First-principles data

r2SCAN run on monoclinic double perovskite NbInSr₂O₆ finished: electron effective mass along [010] = 1.4 m_e, effective electron mass at 14° to the c direction = 1.6 m_e, electron effective mass at 14° from the normal to the bc plane = 3.1 m_e
r²SCAN+U run on SnVP₂O₈ [P2₁/m] finished: electron effective mass along [010] = 0.48 m_e, electron mass 13° off the ab-plane normal = 0.71 m_e, electron effective mass in a direction tilted 13 degrees from the a axis = 0.96 m_e
r²SCAN+U+rVV10 run on MnPb₂O₂Cl₂ [C2/m] finished: electron effective mass in a direction tilted 10 degrees from the a axis = 0.30 m_e, electron effective mass along [010] = 0.52 m_e, electron mass 10° off the ab-plane normal = 1.0 m_e
r2SCAN run on α-LiSiON finished: conduction-band effective mass along c = 0.48 m_e, m_e* along a = 0.52 m_e, electron effective mass along [010] = 0.55 m_e
r2SCAN run on SrCO₃ [C2/m] finished: electron effective mass along [010] = 0.61 m_e, electron mass 5° off the ab-plane normal = 0.66 m_e, electron effective mass in a direction tilted 5 degrees from the a axis = 1.0 m_e
r2SCAN run on CaYb(CN2)Cl2 [Cm] finished: conduction-band effective mass at 9° from [101̄] = 1.2 m_e, conduction-band effective mass at 8° from [101] = 1.3 m_e, electron effective mass along [010] = 1.8 m_e
r²SCAN+rVV10 run on C₁₈H₁₆O₄S₂ [P1̄] finished: electron effective mass in a direction tilted 6 degrees from the a axis = 8.3 m_e, conduction-band effective mass at 13° from [011] = 10 m_e
r²SCAN+rVV10 run on K₃Mg₂CdCl₉ (potassium magnesium cadmium chloride) [P3̄m1] finished: electron effective mass in the ab plane = 0.39 m_e, conduction-band effective mass along c = 0.45 m_e